At the DD-PBE0 on HSE06 geometries level, the complex formed by a N dopant on an O site and a N dopant on an O site in cubic yttrium oxide [No. 206] (charge +3, spin 1/2, about C1 symmetry, nucleus: Y with 4 O at 2.15 to 2.19 Å and 2 N at 2.42 Å, 2.42 Å from the atom with the most spin) (remark: the isotropic part lacks core polarization) shows an isotropic part of the ⁸⁹Y hyperfine tensor of 9.44 MHz and an anisotropic ⁸⁹Y hyperfine parameter b (A∥ = a + 2b) of -4.63 MHz.